| compound | symmetry | theory | result |
|---|---|---|---|
| CaNa₂Cl₄ | Cmmm | GGA-PBEsol | directionally averaged hole effective mass (harmonic mean) 2.310 m_e; shear modulus (VRH average) 10.10 GPa; isotropic Young's modulus in the Voigt–Reuss–Hill (VRH) scheme 25.07 GPa; VRH Poisson's ratio 0.241; longitudinal sound speed in the polycrystalline material 3.765 km s⁻¹ |
| ordered SbIn₀.₅Ga₀.₅S₃ | R3 | SCAN+rVV10 | directionally averaged hole effective mass (harmonic mean) 0.651 m_e |